Calculated properties

Compound; Symmetry; Method; Formation energy [eV/atom]; experiment
Mo32O47; C2, no. 5; r2SCAN+U; -1.88; -
Ba2AuO3; Immm, no. 71; r2SCAN+rVV10; -2.10; -
AlSF; P42/mmc, no. 131; DFT-r2SCAN; -2.38; -
CuBe2GaTe4; Pmn21, no. 31; r2SCAN+rVV10; -0.37; -
KHg2AlS4; I-42m, no. 121; r2SCAN+rVV10; -0.81; -
SrCoAl; P4/nmm, no. 129; DFT-r2SCAN; -0.10; -
Zr2Co2Ga3Al7; Pma2, no. 28; DFT-r2SCAN; -0.49; -
Hf3NbFe4Sn4; P-43m, no. 215; DFT-r2SCAN; -0.12; -
Ge3Sb2O9; P63/m, no. 176; HSEsol; -1.61; -
Sc6Co8Ni8Si7; Fm-3m, no. 225; DFT-r2SCAN; -0.64; -
CdZn3SeS3; Cm, no. 8; DFT-r2SCAN; -0.90; -
CaB2O4; I422; DFT-r2SCAN; -2.59; CaB2O4 (Pbcn): formation enthalpy = -2031 kJ/mol, or -3.0071 eV/atom (298 K)
ScPt7; Fm-3m; DFT-r2SCAN; -0.55; -
Ti9C6Sb2; C2/m, no. 12; DFT-r2SCAN; -0.89; -
LiThCu4; P63mc, no. 186; DFT-r2SCAN; -0.14; -
Ti2GeO6; P42/mnm; DFT-HSE06; -2.66; -